Simulation summary

Crystal, Case, Theory, Remark, Result
"a-Si-N-O (29 at.% N and 6 at.% O, balance Si, ρ = 2.577 g/cm³)", -, r2SCAN+rVV10, a learned potential made the glass, Young's modulus 151.238 GPa; ⟨CN⟩ 3.553; avg. bond length 2.014 Å; ΔEf -0.623 eV per atom; P -0.175 GPa
"amorphous aluminum magnesium germanium silicon oxide (Mg/(Al+Mg+Ge+Si) = 0.17, Ge/(Al+Mg+Ge+Si) = 0.14, Si/(Al+Mg+Ge+Si) = 0.08)", -, r2SCAN+rVV10, a learned potential made the glass, harmonic specific heat at 500 K 0.918 J g⁻¹ K⁻¹; harmonic specific heat at 600 K 0.966 J g⁻¹ K⁻¹
"a-Si:H (48 at.% H, ρ = 2.115 g/cm³)", -, r2SCAN+rVV10, a learned potential made the glass, P 8.8 GPa
amorphous In71Ge29 oxide, -, r2SCAN+rVV10, a learned potential made the glass; this method failed its lab check; its conductivities tend to be low, κAF(100 K) 0.415 W m⁻¹ K⁻¹; κAF(150 K) 0.539 W m⁻¹ K⁻¹; κAF(200 K) 0.621 W m⁻¹ K⁻¹; κAF(250 K) 0.677 W m⁻¹ K⁻¹; κAF(400 K) 0.762 W m⁻¹ K⁻¹; κAF(500 K) 0.787 W m⁻¹ K⁻¹
melt-quenched amorphous C32Si29N26H13 (ρ = 2.337 g/cm³), -, r2SCAN+rVV10, a learned potential made the glass, P -3.7 GPa
amorphous hafnium magnesium oxide (Mg/(Hf+Mg) = 0.42), -, r2SCAN+rVV10, a learned potential made the glass, density ρ 7.498 g cm⁻³; Young's modulus 144.216 GPa; average number of nearest neighbors per cation 5.725; avg. bond length 2.074 Å; ΔEf -3.470 eV per atom
amorphous Ni50W28B22, -, DFT-r2SCAN, a learned potential made the glass; this method failed its lab check, "thermal conductivity (electronic + lattice) at 300 K 5.21 W m⁻¹ K⁻¹; thermal conductivity (electronic, 300 K) 4.62 W m⁻¹ K⁻¹; κ_lat at T = 300 K 0.60 W m⁻¹ K⁻¹"
"Fe-B-Ti metallic glass (26 at.% B and 12 at.% Ti, balance Fe)", -, DFT-r2SCAN, a learned potential made the glass, harmonic specific heat at 500 K 0.538 J g⁻¹ K⁻¹; harmonic specific heat at 600 K 0.550 J g⁻¹ K⁻¹
"a-Si₀.₈₄₈C₀.₁₅₂:H (34 at.% H, ρ = 2.097 g/cm³)", -, r2SCAN+rVV10, a learned potential made the glass; the alloy has partly unmixed, harmonic specific heat at 100 K 0.342 J g⁻¹ K⁻¹; harmonic specific heat at 150 K 0.525 J g⁻¹ K⁻¹; harmonic specific heat at 200 K 0.669 J g⁻¹ K⁻¹; harmonic specific heat at 250 K 0.779 J g⁻¹ K⁻¹; harmonic specific heat at 300 K 0.863 J g⁻¹ K⁻¹; harmonic specific heat at 400 K 0.982 J g⁻¹ K⁻¹
amorphous tin aluminum oxide (Al/(Sn+Al) = 0.27), -, r2SCAN+rVV10, a learned potential made the glass; this method failed its lab check; its conductivities tend to be low, κAF(600 K) 1.01 W m⁻¹ K⁻¹
a-Sc₂O₃, "interstitial Li atom, site average", DFT-HSE06, this method failed its lab check; a learned potential made the glass; the carrier often lies away from the defect, (+/0) thermodynamic transition level above the valence band edge 4.95 eV; (+/0) thermodynamic transition level below the conduction band edge 0.54 eV
"amorphous aluminum yttrium hafnium oxide (Y/(Al+Y+Hf) = 0.21, Hf/(Al+Y+Hf) = 0.17)", -, r2SCAN with HSE06's shift, a learned potential made the glass, theoretical Tauc gap 5.769 eV; index of refraction at 633 nm 1.824
amorphous hafnium silicon tantalum oxide (Hf₀.₈₉Si₀.₀₆Ta₀.₀₅O₂.₀₂₅), -, r2SCAN+rVV10, a learned potential made the glass; this method failed its lab check; its conductivities tend to be low, κAF(600 K) 0.954 W m⁻¹ K⁻¹
amorphous Si3N4, "F on N's site, mean over sites", DFT-HSE06, this method missed its lab check in oxides; a learned potential made the glass; only 1 of 6 sites gave a value, "Et − EV, vertical transition +1 → +2 0.08 eV; E_CBM − ε_vert(+1→+2) 4.36 eV; Et − EV, vertical transition 0 → +1 -0.42 eV; E_CBM − ε_vert(0→+1) 4.33 eV"
"a-SiCaYON (28.5 at.% Si, 6.7 at.% Ca, 4.4 at.% Y, 40.5 at.% O and 19.9 at.% N)", -, r2SCAN+rVV10, a learned potential made the glass; this method failed its lab check; its conductivities tend to be low, κAF(100 K) 0.400 W m⁻¹ K⁻¹; κAF(150 K) 0.568 W m⁻¹ K⁻¹; κAF(200 K) 0.686 W m⁻¹ K⁻¹; κAF(250 K) 0.773 W m⁻¹ K⁻¹; κAF(400 K) 0.926 W m⁻¹ K⁻¹; κAF(500 K) 0.980 W m⁻¹ K⁻¹
amorphous Sn63Ge27Zn10 oxide, -, r2SCAN+rVV10, a learned potential made the glass, electronic dielectric constant 4.07; static relative permittivity 14.3
amorphous Zr2Al2O7, "interstitial Li, mean over sites", DFT-HSE06, this method missed its lab check; a learned potential made the glass; only 2 of 6 sites gave a value, "Et − EV, vertical transition 0 → +1 3.57 eV; E_CBM − ε_vert(0→+1) 1.92 eV"
"amorphous tantalum niobium bismuth germanium oxide (Nb/(Ta+Nb+Bi+Ge) = 0.17, Bi/(Ta+Nb+Bi+Ge) = 0.11, Ge/(Ta+Nb+Bi+Ge) = 0.11)", -, r2SCAN+rVV10, a learned potential made the glass, harmonic specific heat at 100 K 0.142 J g⁻¹ K⁻¹; harmonic specific heat at 150 K 0.205 J g⁻¹ K⁻¹; harmonic specific heat at 200 K 0.253 J g⁻¹ K⁻¹; harmonic specific heat at 250 K 0.290 J g⁻¹ K⁻¹; harmonic specific heat at 300 K 0.318 J g⁻¹ K⁻¹; harmonic specific heat at 400 K 0.354 J g⁻¹ K⁻¹
amorphous Zr50B31Al19, -, DFT-r2SCAN, a learned potential made the glass; this method failed its lab check, total thermal conductivity (T = 600 K) 7.39 W m⁻¹ K⁻¹
"a-Te-Ge-Se (34 at.% Ge and 24 at.% Se, balance Te)", -, r2SCAN+rVV10, a learned potential made the glass, mean Z*_Ge 2.15 e; mean Z*_Se -1.68 e; mean Z*_Te -0.77 e
a-IGZO (Ga:Zn:In = 39:39:22), -, r2SCAN+rVV10, a learned potential made the glass, density ρ 5.68 g cm⁻³
a-InGaZnO₄, "holes trapped by the film itself, site average", DFT-HSE06, this method failed its lab check; a learned potential made the glass, (2+/+) thermodynamic transition level above the valence band edge 1.28 eV; (2+/+) thermodynamic transition level below the conduction band edge 1.42 eV; (+/0) thermodynamic transition level above the valence band edge 0.62 eV; (+/0) thermodynamic transition level below the conduction band edge 2.07 eV; (2+/0) thermodynamic transition level above the valence band edge 0.95 eV; (2+/0) thermodynamic transition level below the conduction band edge 1.74 eV
"a-Se-Te-Ge (35 at.% Te and 23 at.% Ge, balance Se)", -, r2SCAN+rVV10, a learned potential made the glass, harmonic specific heat at 100 K 0.193 J g⁻¹ K⁻¹; harmonic specific heat at 150 K 0.224 J g⁻¹ K⁻¹; harmonic specific heat at 200 K 0.239 J g⁻¹ K⁻¹; harmonic specific heat at 250 K 0.247 J g⁻¹ K⁻¹; harmonic specific heat at 300 K 0.252 J g⁻¹ K⁻¹; harmonic specific heat at 400 K 0.257 J g⁻¹ K⁻¹
"amorphous boron silicon aluminum zinc oxide (Si/(B+Si+Al+Zn) = 0.22, Al/(B+Si+Al+Zn) = 0.16, Zn/(B+Si+Al+Zn) = 0.1)", -, r2SCAN+rVV10, a learned potential made the glass, electronic dielectric constant 2.33; static relative permittivity 5.05